DFT results

Calculations on alpha-chromia with r2SCAN+U, averaged at 300 K yield an average effective mass of holes of 5.35 m_0.
Calculations on orthorhombic lithium indium diselenide with r2SCAN+rVV10, averaged at 300 K yield an average effective mass of holes of 1.29 m_0.
With a calculation of effective masses (r2SCAN on HSE06's structure, without spin-orbit coupling), we obtain for Ra2AcTaO6 (R3) an average effective mass of holes of 3.85 m_0, a conduction-band density of states effective mass of 0.38 m_0, an effective electron mass mn* in the direction of lowest mass of 0.33 m_0, an electron effective mass in the heaviest direction of 0.42 m_0, an energy of the next band above the CBM at the same k-point, relative to the CBM of 1.00 eV and a density of states effective mass of holes mdh of 11.33 m_0.
Calculations on KTl(SeH)2 (No. 87) with r2SCAN, averaged at 300 K yield an average effective mass of holes of 0.85 m_0.
With a calculation of effective masses (r2SCAN on HSE06's structure, without spin-orbit coupling), we obtain for alumina (No. 36) an average effective mass of holes of 4.77 m_0, a conduction-band density of states effective mass of 0.46 m_0, an effective electron mass mn* in the direction of lowest mass of 0.43 m_0, an electron effective mass in the heaviest direction of 0.50 m_0, an energy of the next band above the CBM at the same k-point, relative to the CBM of 4.52 eV and a density of states effective mass of holes mdh of 10.67 m_0.
Calculations on CaHI (P4/nmm) with a calculation of effective masses (r2SCAN on HSE06+D3's structure, without spin-orbit coupling) yield an average effective mass of holes of 0.67 m_0, a conduction-band density of states effective mass of 0.80 m_0, an effective electron mass mn* in the direction of lowest mass of 0.40 m_0, an electron effective mass in the heaviest direction of 0.57 m_0, an energy of the next band above the CBM at the same k-point, relative to the CBM of 0.00 eV and a density of states effective mass of holes mdh of 0.95 m_0.
Calculations on RbSbS2 (No. 2) with r2SCAN, averaged at 300 K yield an average effective mass of holes of 4.877 m_0.
Calculations on PbSb2O6-type strontium metaantimonate with a calculation of effective masses (r2SCAN on HSE06's structure, without spin-orbit coupling) yield an average effective mass of holes of 5.31 m_0, a conduction-band density of states effective mass of 0.43 m_0, an effective electron mass mn* in the direction of lowest mass of 0.38 m_0, an electron effective mass in the heaviest direction of 0.57 m_0, an energy of the next band above the CBM at the same k-point, relative to the CBM of 3.08 eV and a density of states effective mass of holes mdh of 8.37 m_0.
With a calculation of effective masses (r2SCAN on HSE06's structure, without spin-orbit coupling), we obtain for β-gallium(III) selenide (No. 9) an average effective mass of holes of 0.78 m_0, a conduction-band density of states effective mass of 0.19 m_0, an effective electron mass mn* in the direction of lowest mass of 0.17 m_0, an electron effective mass in the heaviest direction of 0.23 m_0, an energy of the next band above the CBM at the same k-point, relative to the CBM of 0.63 eV and a density of states effective mass of holes mdh of 1.45 m_0.
With r2SCAN+rVV10, averaged at 300 K, we obtain for CdSiP2 (I-42d) an average effective mass of holes of 0.44 m_0. Experiment gives it a hole mass of 0.7 m_e (chalcopyrite).
With a calculation of effective masses (r2SCAN on HSE06's structure, without spin-orbit coupling), we obtain for Be4TeO7 (No. 216) an average effective mass of holes of 2.57 m_0, a conduction-band density of states effective mass of 0.35 m_0, an effective electron mass mn* in the direction of lowest mass of 0.35 m_0, an electron effective mass in the heaviest direction of 0.35 m_0, an energy of the next band above the CBM at the same k-point, relative to the CBM of 5.00 eV and a density of states effective mass of holes mdh of 6.16 m_0.
Calculations on Na2GeTeO6 (No. 146) with a calculation of effective masses (r2SCAN on HSE06's structure, without spin-orbit coupling) yield an average effective mass of holes of 17.09 m_0, a conduction-band density of states effective mass of 0.46 m_0, an effective electron mass mn* in the direction of lowest mass of 0.40 m_0, an electron effective mass in the heaviest direction of 0.66 m_0, an energy of the next band above the CBM at the same k-point, relative to the CBM of 3.32 eV and a density of states effective mass of holes mdh of 28.29 m_0.